First-principles data

| Compound | Space group | System | Theory | Remark | Result |
|---|---|---|---|---|---|
| Al in place of Hf paired with a vacancy of O at the head-to-tail 90° domain wall on (011) in polar orthorhombic (Pca21) HfO2 | - | a twin that exchanges b and c, by the operation (a,c,b), charge +1, defect at (0.5, 0, 0.5) and (0.25, -0.25, 0.75) of the non-polar parent's cell, 3-fold O site, one defect per 74 Å² of wall | LDA on r2SCAN+rVV10 geometries | not checked against measurements; the periodic cell distorts the wall's potential step; the wall slides freely from some places; uncorrected for its images' field, which can attract the wall | binding energy to the wall (positive if they attract) 0.481 eV |
| adsorbate-free Al(111) surface | - | ordered monolayer of the carboxylic acid C11H5F17O2 (R-COOH → RCOO* + ½ H2, R = 1H,1H,2H,2H-perfluorodecyl) | optB88-vdW on rev-vdW-DF2 geometries | this kind of calculation missed its lab check | packing density with the lowest energy per molecule (out of 2.42, 2.9 and 3.63) 2.90 molecules/nm² |
| one Ni dopant at a first-layer Mo lattice site of the Mo(100) slab | - | - | BEEF-vdW on rescaled rev-vdW-DF2 geometries | the same calculation in rev-vdW-DF2 missed its lab check on pure metals | substitution energy (Ni taken from ferromagnetic solid Ni, Mo returned to solid Mo) -0.78 eV |
| bare non-crystalline HfO2 | - | recoil ejection of O from the surface, single trajectory, O bonded to 4 Hf atoms of the slab and 2.20 Å lower than the highest atom, given 11.48 eV of kinetic energy along the outward normal, 1.19 nm² supercell, T = 0 K | r2SCAN molecular dynamics | a learned potential made the glass | greatest force pulling the O back 5.18 eV/Å; rise of the O at the greatest force 1.61 Å; angle of its flight from the normal (as the O comes clear) 11 degrees; kinetic energy of its lateral motion (as the O comes clear) 0.03 eV; kinetic energy of the slab (as the O comes clear) 0.52 eV; largest displacement in the slab (as the O comes clear) 0.21 Å |
| amorphous In-Ga-O with In:Ga = 1:1 | - | In atom (with a share of the trapped electrons; neighbours O at 2.10, 2.13, 2.15 and 2.18 Å; nearest metal In at 2.93 Å; 1.54 Å from the defect) at an O vacancy with one H 3.7 Å away (charge -1; as H on metal; the missing O was bonded to 1 In and 2 Ga; the metals nearest to the vacant site are In at 1.5 Å, In at 2.0 Å, In at 2.4 Å, In at 3.3 Å and Ga at 3.3 Å) | r2SCAN ΔSCF | not checked against measurements; a learned potential made the glass; it may ionize in a larger cell; metals trap two of the electrons, and in HSE06 such forms are almost never as stable as charge +1; without the cell's charged background, about 0.2 eV higher per unit of positive charge | core-level In 3d binding-energy shift (relative to its element's mean in the defect-free film) -0.43 eV |
| perovskite BaZrO3:Sn (6 Sn_Zr per 8 f.u.) | - | SQS, no configurational averaging, zero stress, space group: P4/mmm | r2SCAN+rVV10 | not checked against measurements | theoretical band gap 2.76 eV |
| polar orthorhombic (Pca21) ZrO2 with N on 3.12% of the anion sites and compensating vacancies on 1.56% of the O sites | - | (111) film, -2% biaxial strain, Zr32O61N2 supercell, uniform switching with polar and spacer layers exchanging roles | HSE06 on r2SCAN+rVV10 geometries | not checked against measurements | switching barrier 48.0 meV per formula unit |
| amorphous In-Ga-Zn oxide (In:Ga:Zn = 1:3:2) | - | O atom (bonded to 3 Ga and 1 Zn; 2.65 Å from the defect) at an O vacancy holding two H (charge +2; as one H on metal and a hydroxyl; the missing O was bonded to 1 Ga and 3 Zn; nearest metals Zn at 1.8 Å, Zn at 1.9 Å, Ga at 2.2 Å, Zn at 2.9 Å and Ga at 3.3 Å) | HSE06 on r2SCAN geometries | such values missed their lab check; a learned potential made the glass | quadrupole coupling C_Q of ¹⁷O 2.62 MHz |
| wurtzite ZnO | P63mc | Ag on Zn's site next to interstitial H, charge +1, spin 1/2, about Cs symmetry, nucleus: O with 3 Zn at 2.01 Å and 1 Ag at 2.17 Å, 2.17 Å from the atom with the most spin | r2SCAN on HSE06 geometries | sensitive to the k-mesh | quadrupole coupling eQVzz/h of ¹⁷O -4.00 MHz; net spin on the atom (in its Voronoi cell) 0.214 electrons |
| S diffusion along the coincidence interface of Ir(111) with bcc Ta(110) | - | commensurate 6:5 supercell, rotated 19.5°, with Ta strained 0.8%/-1.3% | PBEsol | the same calculation in r2SCAN missed its lab check; an idealized interface; metastable, as the host can rebuild around the defect; may depend on the cell's width | migration barrier of the pair of substitutional S and a vacancy on Ir sites (along [-101]) 2.21 eV; migration barrier of the pair of substitutional S and a vacancy on Ir sites (along [1-21]) 2.21 eV |
| 2H-WS2 (P63/mmc) with Sb on 2.08% of the S sites (7.7×10²⁰ cm⁻³) | - | bulk layered crystal, periodic array of neutral dopants, at the undoped r2SCAN+rVV10 lattice, no spin-orbit coupling | HSE06 on r2SCAN+rVV10 geometries | not checked against measurements | Fermi level below the valence band edge (undoped host with as many holes in jellium) 0.469 eV |
| niobium nitride (NbN) | P-6m2 | Ge impurity, Δμi ≤ 0 and vacancy E_f ≥ 0 as the only bounds on the rich limits, no limits from other compounds | r²SCAN | not checked against measurements | equilibrium activation energy of diffusion as an interstitial, from its most stable site (Nb-rich) 8.37 eV; equilibrium activation energy of diffusion as an interstitial, from its most stable site (N-rich) 10.02 eV |
| InGaZnO4 in the amorphous state | - | O atom (bonded to 1 In, 1 Ga and 1 Zn; 2.72 Å from the defect) at an O vacancy with one H 2.2 Å away (charge -1; as H on metal; the missing O was bonded to 1 Ga and 2 Zn; the metals nearest to the vacant site are Zn at 1.6 Å, Ga at 1.7 Å, Zn at 1.7 Å, Zn at 2.7 Å and Zn at 3.3 Å) | HSE06 on r2SCAN geometries | such values missed their lab check; a learned potential made the glass; it may ionize in a larger cell; metals trap two of the electrons, and in HSE06 such forms are almost never as stable as charge +1 | quadrupole coupling C_Q of ¹⁷O 4.52 MHz |
| amorphous Ga-Zn-O with Ga:Zn = 1:2 | - | O atom (bonded to 2 Ga and 1 Zn; 3.63 Å from the defect) at an O vacancy with one H 2.4 Å away (charge -1; as H on metal; the missing O was bonded to 1 Ga and 3 Zn; the metals nearest to the vacant site are Zn at 1.6 Å, Ga at 1.8 Å, Zn at 2.0 Å, Zn at 2.5 Å and Zn at 3.5 Å) | r²SCAN | not checked against measurements; a learned potential made the glass; metals trap two of the electrons, and in HSE06 such forms are almost never as stable as charge +1; without the cell's charged background, about 0.2 eV higher per unit of positive charge; with the core hole its sign may differ | initial-state O 1s binding-energy shift (relative to its element's mean in the defect-free film) 0.69 eV; initial-state O 1s binding-energy shift (relative to the same atom without the defect) -0.03 eV |
| magnesium oxide (MgO) | - | Nb-on-Mg substitution (Nb_Mg), total magnetic moment 1 μB for q = +2 and 2 μB for q = +1 | HISS | the carrier changes its orbital on the way; such barriers missed their lab check, and real ones can be far lower | Marcus capture barrier (electron capture at charge +2) 0.98 eV; Marcus capture barrier (hole capture at charge +1) 1.44 eV |
| an O vacancy with added N near the interface of amorphous Al2O3 on amorphous In3GaZn2O8 | - | 2.6 Å into the amorphous In3GaZn2O8 from interface 1 | TASK | one site in one model; the glass itself may hold the carrier; the defect moves or rebonds away from this site; includes a wider rearrangement of the stack; the same calculation in HSE06 missed its lab check | transition level above valence band of amorphous In3GaZn2O8 (+4/-1) 0.85 eV |
| the gas-phase protolysis IrCl3 + (CH3)2NNH2 → Ir(CH3N(CH3)NH)Cl2 + HCl | - | - | collision theory for hard spheres 5 Å across | not checked against measurements; no saddle was found, and the real rate may be far lower; needs a change of spin, so may be far slower | log10 of an upper bound on the rate constant in cm³ molecule⁻¹ s⁻¹ (100 °C, singlet path, high-pressure limit) -9.5; log10 of an upper bound on the rate constant in cm³ molecule⁻¹ s⁻¹ (200 °C, singlet path, high-pressure limit) -9.5; log10 of an upper bound on the rate constant in cm³ molecule⁻¹ s⁻¹ (300 °C, singlet path, high-pressure limit) -9.4; log10 of an upper bound on the rate constant in cm³ molecule⁻¹ s⁻¹ (400 °C, singlet path, high-pressure limit) -9.4 |
| BN | - | recoiling N atom, hexagonal BN structure, bonded to 3 B, 192-atom cell at 0 K, at r2SCAN+rVV10's lattice, kicked about 3° off [0001], 88° from pointing at a bonded neighbour, on a line that passes 0.2 Å from the B atom 3.2 Å ahead | r2SCAN molecular dynamics | - | farthest excursion of the struck atom (after a recoil of 32.6 eV) 3.03 Å; farthest excursion of the struck atom (after a recoil of 35.7 eV) 3.10 Å |
| rutile germania | P42/mnm | Al in an interstitial position (Al_i), defects of charge +3 at 1×10²⁰ cm⁻³, no scattering by free electrons or holes, mean over crystal directions | PBEsol (partly with r2SCAN force constants) + T-matrix and Boltzmann transport | the same calculation in r2SCAN missed its lab check on dopants that give free carriers; the defect's scattering is probably a little low | lattice thermal conductivity at 300 K (free paths limited by boundaries to 20 nm) 10.1 W/(m K); lattice thermal conductivity at 300 K (free paths limited by boundaries to 100 nm) 15.5 W/(m K); lattice thermal conductivity at 300 K (free paths limited by boundaries to 1000 nm) 22.0 W/(m K) |
| antiparallel bilayer of Bi2SeTe2 sliding from AbCaB CbAcB to AbCaB AcBaC stacking | - | site order: bottom to top, uppercase = anion | r2SCAN+rVV10 | not checked against measurements | change in the electrostatic potential step (vacuum above minus below) -77.0 mV; switchable 2D polarization (half the magnitude of the change in the vertical dipole per area) 0.341 pC/m; interlayer binding energy 18.17 meV/Å²; sliding barrier 25.59 meV per unit cell; sliding barrier per area 1.609 meV/Å²; peak interlayer shear stress 330 MPa |
| reaction Rh(Cp)* + O* → Rh(cyclo[CCHCHCHCH])* + OH* on Rh(100) | - | - | RPBE//rev-vdW-DF2 | - | activation barrier from the separately adsorbed reactants 1.67 eV |
| corundum (aluminum oxide) | - | Y-on-Al substitution complexed with a La-on-Al substitution (Y_Al–La_Al), charge +2, spin 1, about C1 symmetry, nucleus: O with 3 Al at 1.87 to 2.01 Å and 1 O at 2.11 Å, with the most spin | r2SCAN on HSE06 geometries | in a test radical the isotropic part was over 25% off the all-electron value | isotropic ¹⁷O hyperfine coupling a -40.9 MHz; axial ¹⁷O hyperfine coupling b (A∥ = a + 2b) -42.4 MHz |
| 6-atom Pd cluster on clean Si(100), p(2×2) asymmetric-dimer reconstruction | - | lowest-energy structure found, unreacted with the surface | HSE06+D3(BJ)//r2SCAN+rVV10 | the same calculation in r2SCAN+rVV10 missed its lab check; an atom lies within the surface; a larger cell may hold a lower, longer shape; rests on an intact structure that is metastable against reacting with the surface; the flat form isn't level | binding energy per atom against free atoms (positive if bound) 3.93 eV; energy to split into adsorbed clusters of 4 and 2 atoms 0.18 eV |
| bare iridium (111) substrate | - | band of the symmetric Ir-Si stretch of Si bonded to two C and two Ir (mixed with the skeletal bend at Si bonded to two C and two Ir; one mode per cell) at the reacting site after the step SiMe3* → SiMe2* + Me* (earlier: SiMe3(NMe2) dissociates at its bond to NMe2), 1.0 nm² supercell | r2SCAN+rVV10 | not checked against measurements; the product may have lower forms | infrared intensity (per cell, field normal to the surface) 3.1 km/mol |
| interstitial Bi in amorphous Ni60Nb40 | - | relaxation started from the biggest holes in the network, averaged over sites | PBEsol on r2SCAN geometries | the same calculation in r2SCAN missed its lab check; a learned potential made the glass; some hops end in hardly any well; single hops understate the barrier to diffusion | barrier of the easiest single hop 1.56 eV |
| polar Pca2_1 ZrO2(001) slab between the (110) faces of two molybdenum electrodes shorted together | - | 8 cation planes thick, bcc Mo strained to fit the film, abrupt single-domain model, polarization counted from cubic fluorite, with 1/2 O removed for each outermost cation at its top interface, polarized toward the top interface | PBEsol on r2SCAN+rVV10 geometries | not checked against measurements; includes any change in the interface's reconstruction | energy change from the stoichiometric interface (relative to O2 at 0 K, uncorrected) 4.36 eV per O removed |
| single Al adatom at a triangular-microfacet step edge (B step) on the (111) face of Ag | - | - | transition-state theory on RPBE with r2SCAN+rVV10's prefactor | the same calculation in r2SCAN+rVV10 missed its lab check on barriers; the adatom is metastable, as it's lower once it enters or rearranges the surface; the prefactor is assumed, and may be tenfold off; only a scale, as the barrier is under 3 kT | rate per path of descending the step by exchange (25 °C) 1.8e+12 s⁻¹; rate per path of descending the step by exchange (100 °C) 1.9e+12 s⁻¹; rate per path of descending the step by exchange (250 °C) 2.1e+12 s⁻¹; rate per path of descending the step by exchange (400 °C) 2.2e+12 s⁻¹ |
| layered hexagonal Al0.75Sc0.25N co-doped with 4.17 cat% Zn and 4.17 cat% Zr, held flat | - | no applied stress, one SQS realization with cell contents Al32Sc12Zr2Zn2N48 | HSE06 on r2SCAN+rVV10 geometries | not checked against measurements | highest filled level relative to the wurtzite phase's (aligned at the anions) 0.87 eV; lowest empty level relative to the wurtzite phase's (aligned at the anions) -0.14 eV |
| P at an Ta site in a-Cu50Ta50 | - | site-averaged | RPBE on r2SCAN geometries | not checked against measurements; a learned potential made the glass; some hops differ from the host atom's; only 1 site gave a value; sites were chosen for an easy hop of the host's atom | binding energy to a neighbouring Ta vacancy (positive if they attract) 0.00 eV |
| (0001)-oriented beta-Si3N4 with surface concentrations of 6.0 NH2/nm2 and 6.0 NH/nm2 | - | reaction N-H* + Ta(NtBu)(NEt2)3 → N-Ta(NHtBu)(NEt2)3* (addition across a double bond), 1.50 nm² surface cell | r2SCAN+rVV10 | - | highest occupied level of the slab (before the step, relative to vacuum) -4.24 eV; lowest unoccupied level of the slab (before the step, relative to vacuum) -0.54 eV; change in the cell's outward dipole (at the transition state, from the surface before the step) 0.58 e Å |
| SiCl4 adsorbed on Si-terminated TaSi2(10-12) precovered with 6.5 I per nm² | - | 1.53 nm² cell | optB88-vdW//rev-vdW-DF2 | the same calculation in rev-vdW-DF2 missed its lab check on clean surfaces; the surface itself rearranges; an adsorbed state may be short-lived; the search may have missed a lower arrangement of the layer | adsorption energy (negative if bound) -0.51 eV; change in adsorption energy from the clean surface (positive if weaker) 0.02 eV |
| amorphous In-Zn-O with In:Zn = 1:2 | - | O atom (bonded to 4 Zn; 3.66 Å from the defect) at an O vacancy (charge 0; the missing O was bonded to 4 Zn; nearest metals Zn at 1.4 Å, Zn at 1.6 Å, Zn at 1.7 Å, Zn at 2.3 Å and Zn at 3.1 Å) | LAK on r2SCAN geometries | such values missed their lab check; a learned potential made the glass | quadrupole coupling C_Q of ¹⁷O 2.74 MHz |